Computed values

Q: What does SevenNet-0 (machine-learned potential) give for Fe6 Ge1 Mn1 (P-6m2, hexagonal)?
A: The C44 is 44.31 GPa, the Poisson's ratio ν_H in the Hill approximation is 0.338, the longitudinal sound speed in the polycrystalline material is 4.358 km/s, the shear sound speed (polycrystalline) is 2.155 km/s and the elastic Debye temperature θ_D is 319.9 K.